Computed values

Q: What does rev-vdW-DF2//r2SCAN+rVV10 give for the etch step (*O)Si(OH)3 + H2O(g) + H2O(g) → *OH + H2O(g) + Si(OH)4(g) (H2O breaking the last Si-O back bond, with a second H2O as the proton's relay; once the site has reacted with 2 H2O) on hydroxylated low-cristobalite SiO₂(101) with 4.9 non-geminal silanols per nm² (1.63 nm² surface cell) (remark: not checked against measurements)?
A: The pre-reaction coadsorption energy of both molecules, negative when bound is -1.43 eV, the energy change of reaction, separated reactants to products after desorption is 0.65 eV, the energy of reaction at the most favorable site found, from isolated reactants to desorbed products is 0.58 eV, the reaction energy before product desorption, relative to the separated reactants is -1.12 eV and the E_des of both gaseous products is 1.77 eV.

Task: estimate the RPBE//r2SCAN+rVV10 result for the etch step (*Ge)2(*SiH)SiF + HF(g) + H2O(g) → (*Ge)2SiF2 + *SiH2 + H2O(g) (HF breaking the Si-Si dimer bond, with H2O as the proton's relay; Ge in place of two of the site's Si neighbours) on dimer-reconstructed Si(100)-(2×1) surface with each dimer atom capped by one H (1.18 nm² surface cell) (remark: not checked against measurements).
Answer: pre-reaction coadsorption energy of both molecules, negative when bound -0.30 eV, energy change of reaction, separated reactants to products after desorption -0.97 eV, reaction energy before product desorption, relative to the separated reactants -0.90 eV and energy change on desorption of the gaseous product -0.07 eV

Q: What does r2SCAN+rVV10 give for the etch step (*N)3Si(NH2) + HF(g) + HF(g) → (*N)2SiF(NH2) + *NH + HF(g) (HF breaking the Si-N back bond, with a second HF as the proton's relay) on β-Si₃N₄(101̄0) with NH₂ and NH coverages of 4.5 and 4.5 nm⁻² (1.32 nm² surface cell) (remark: not checked against measurements; a lower adsorbed state, with the proton already passed, may exist; a proton is already shared or passed in the adsorbed state)?
A: The ΔE_ads of the co-adsorbed reactant pair (negative if favorable) is -1.98 eV.